At the EAM (force field) level, Ag4Au4Al in Cm shows a volume of 17 Å³ per atom.